Calculated properties

Calculations on orthorhombic LaLuAl2O6 [Imm2] with PBEsol (remark: doubtful: the cell and its end members may not have kept one structure) yield an energy of mixing from LaAlO3 and LuAlO3 in the Imma structure of 17.93 meV/atom.